DFT results

V5Si (space group Cmmm), (010) surface, 6.1 Å film by HSE06 (remark: doubtful: it includes the strain energy of another functional's geometry) -> E_surf 3.31 J/m^2
Rh-Cu-Al compound Rh2CuAl8 (space group C2/m, No. 12), (010) facet, 13.6 Å film by r²SCAN+SOC -> E_surf 1.09 J/m^2